DFT results

PBEsol gives CoPtW2P4 (P-3m1) a calculated band gap of 0.00 eV.
SOGGA gives intermetallic CaMgZn2Al (I-4m2, no. 119) ((001) in-plane biaxial strain of -0.75%) a volume of 20.0 Å³ per atom.
optB88-vdW gives intermetallic YRhAgZn (F-43m, no. 216) (remark: doubtful: it includes the strain energy of another functional's geometry) an energy of formation of -0.39 eV per atom.
r2SCAN gives intermetallic ZrTiPd (P4/nmm, no. 129) ((001) in-plane biaxial strain of -0.8%) a calculated band gap of 0.00 eV.